Within r²SCAN, SbTeCl in P3m1 is found to have a net magnetic moment μ of 0.00 μB/atom.

Within r²SCAN, tetragonal Ni5Zn2Sb in No. 139 is found to have a net magnetic moment μ of 0.00 μB/atom.

Within r²SCAN, rhombohedral Sr6BiAl(BO3)6 in No. 148 is found to have a net magnetic moment μ of 0.00 μB/atom.

tetragonal PrNdSb in No. 139 was studied in rev-vdW-DF2 (remark: 4f moments left out), where its net magnetic moment μ equals 0.00 μB/atom.

Within r²SCAN, tetragonal Fe3Pd4Cu in No. 123 is found to have a net magnetic moment μ of 1.35 μB/atom.

rhombohedral Ba2Au17 in No. 166 was studied in r²SCAN, where its net magnetic moment μ equals 0.00 μB/atom.

monoclinic RbLa2Ag3Te8 in No. 8 was studied in r²SCAN+rVV10, where its net magnetic moment μ equals 0.00 μB/atom.

Within HSE06, AgHg2AlSe4 in I-4 is found to have a net magnetic moment μ of 0.00 μB/atom.

tetragonal In2AsSe in No. 123 was studied in r²SCAN, where its net magnetic moment μ equals 0.00 μB/atom.

cubic ordered Ga0.75Al0.25P in No. 215 was studied in r²SCAN, where its net magnetic moment μ equals 0.00 μB/atom.

K2SnO3 in Pnma was studied in r²SCAN, where its net magnetic moment μ equals 0.00 μB/atom.

Within r²SCAN, La3Cu2 in R-3 (remark: the magnetic order is undecided) is found to have a net magnetic moment μ of 0.13 μB/atom.

Sr4Os6O19 in I23 was studied in r²SCAN, where its net magnetic moment μ equals 0.00 μB/atom.

Ca4Al2Si2O11 in R-3c was studied in r²SCAN, where its net magnetic moment μ equals 0.00 μB/atom.

Within r²SCAN, tetragonal ScNi4Zn8 in No. 139 is found to have a net magnetic moment μ of 0.00 μB/atom.

trigonal BaCu2SnS4 (barium copper tin sulfide) in No. 152 was studied in r²SCAN, where its net magnetic moment μ equals 0.00 μB/atom.

cubic Ca6SnO8 in No. 225 was studied in r²SCANh, where its net magnetic moment μ equals 0.00 μB/atom.

Within HSE06, wurtzite-stannite Li2CdGeS4 is found to have a net magnetic moment μ of 0.00 μB/atom.

Zr6CN2 in P-31m was studied in r²SCAN (remark: the magnetic order is undecided), where its net magnetic moment μ equals 0.23 μB/atom.

orthorhombic K2AuBi in No. 63 was studied in r²SCAN+rVV10, where its net magnetic moment μ equals 0.00 μB/atom.

HfS2 in P-3m1 was studied in r²SCAN, where its net magnetic moment μ equals 0.00 μB/atom.

trigonal Fe3Al2Ge in No. 164 was studied in r²SCAN, where its net magnetic moment μ equals 0.00 μB/atom.

tetragonal CuCd2InS4 in No. 121 was studied in r²SCAN, where its net magnetic moment μ equals 0.00 μB/atom.

orthorhombic CaMgPd in No. 62 was studied in r²SCAN, where its net magnetic moment μ equals 0.00 μB/atom.

Within HSE06+D3, Sm(OH)2Cl in Pnma (remark: 4f moments left out) is found to have a net magnetic moment μ of 0.00 μB/atom.

K2MnBr5 in Cmcm was studied in r²SCAN+rVV10, where its net magnetic moment μ equals 0.00 μB/atom.

monoclinic Ga2Te3 (gallium sesquitelluride) in No. 9 was studied in vdW-DF-cx, where its net magnetic moment μ equals 0.00 μB/atom.

monoclinic Na2Sr3I8 in No. 12 was studied in r²SCAN, where its net magnetic moment μ equals 0.00 μB/atom.

Within r²SCAN, orthorhombic Nd3GaO6 in No. 36 (remark: 4f moments left out) is found to have a net magnetic moment μ of 0.00 μB/atom.

orthorhombic Cd2SiO4 (cadmium orthosilicate) in No. 62 was studied in r²SCAN, where its net magnetic moment μ equals 0.00 μB/atom.

Within r²SCAN, scheelite-type lithium yttrium double molybdate in No. 82 is found to have a net magnetic moment μ of 0.00 μB/atom.

Gd2ZnTiO6 in P21/c was studied in r²SCAN, where its net magnetic moment μ equals 0.00 μB/atom.